DFT results

At the DFT-PBEsol level, orthorhombic AgAlSe2 (space group #72) shows a formation energy from the elements of -0.53 eV/atom.
At the HSE06+D3(BJ) level, trigonal W2MoS4Te2 (space group #156) shows a calculated E_gap of 0.26 eV.